Computed values

DFT (PBEsol) predicts that Mg3PAs in Cmme (-2% biaxial strain in the (100) plane) has an E_strain of 7.027 meV per atom and an average in-plane stress (tensile positive) of -2.554 GPa.
DFT-LDA gives GeO6Si2 in C222, No. 21 (under biaxial strain of -1% in the (001) plane) an E_strain of 1.149 meV per atom and an average in-plane stress (tensile positive) of -1.116 GPa.
MACE-MPA-0 (machine-learned potential) predicts that AgAlSSe in Cc (+1.5% biaxial strain in the (010) plane, other dimensions held) has an E_strain of 3.870 meV per atom and an average in-plane stress (tensile positive) of 1.700 GPa.
PET-OMAD-S+D3(BJ) (machine-learned potential) gives a sheet of ordered Mg0.5Cd0.5Cl2 (uniaxially strained in-plane by +4%, normal to a shortest lattice vector, remaining dimensions unchanged) an E_strain of 6.558 meV per atom and a σ2D (uniaxial, tensile positive) of 1.284 N/m.
Vashishta (force field) predicts that 6H-SiC in P63mc (-1.6% biaxial strain in the (0001) plane) has an E_strain of 8.122 meV per atom and an average in-plane stress (tensile positive) of -7.982 GPa.
DFT (PBEsol) predicts that In2N7Sc5 in I4/mmm, No. 139 (under biaxial strain of -2.25% in the (001) plane, other dimensions fixed) has an E_strain of 20.32 meV per atom and an average in-plane stress (tensile positive) of -12.90 GPa.
DFT-LDA gives HgNa2O2 in I4/mmm, No. 139 (applied [100]–[001] shear of +3.6%) an E_strain of 0.522 meV per atom and a shear stress of 0.412 GPa.
Stillinger-Weber (force field) predicts that zinc-blende cadmium telluride in F-43m, No. 216 (under biaxial strain of +1% in the (110) plane, other dimensions fixed) has an E_strain of 1.418 meV per atom and an average in-plane stress (tensile positive) of 0.649 GPa.
MACE-MPA-0 (machine-learned potential) gives N6Nb2Ta3V in P3, No. 143 (under biaxial strain of +2.4% in the (0001) plane) an E_strain of 17.30 meV per atom and an average in-plane stress (tensile positive) of 10.11 GPa.
PET-OMat-S (machine-learned potential) predicts that C3Si5 in P-43m, No. 215 (under biaxial strain of -1.5% in the (001) plane) has an E_strain of 5.611 meV per atom and an average in-plane stress (tensile positive) of -4.806 GPa.
PET-OMat-S (machine-learned potential) gives alpha-lithium aluminum oxide in R-3m, No. 166 (under biaxial strain of +1% in the (0001) plane) an E_strain of 2.432 meV per atom and an average in-plane stress (tensile positive) of 4.617 GPa.
PET-OMat-S+D3(BJ) (machine-learned potential) predicts that gold(I) iodide (AuI) in P42/ncm, No. 138 (under biaxial strain of +1.5% in the (001) plane) has an E_strain of 0.886 meV per atom and an average in-plane stress (tensile positive) of 0.269 GPa.
PET-OMAD-S (machine-learned potential) predicts that Mg6S3Te2Se in P31m (-0.5% biaxial strain in the (0001) plane) has an E_strain of 0.276 meV per atom and an average in-plane stress (tensile positive) of -0.340 GPa.
PET-OMAD-S (machine-learned potential) gives CMo2NTi2 in I-4m2, No. 119 (under biaxial strain of +2.4% in the (100) plane) an E_strain of 15.14 meV per atom and an average in-plane stress (tensile positive) of 8.148 GPa.
rev-vdW-DF2 predicts that Ge2SSe in P21/m (+3.6% biaxial strain in the (001) plane) has an E_strain of 14.64 meV per atom and an average in-plane stress (tensile positive) of 2.724 GPa.
PET-OMAD-S (machine-learned potential) gives Hf2N2Zr in R-3m, No. 166 (under biaxial strain of -1.2% in the (10-10) plane) an E_strain of 4.800 meV per atom and an average in-plane stress (tensile positive) of -4.769 GPa.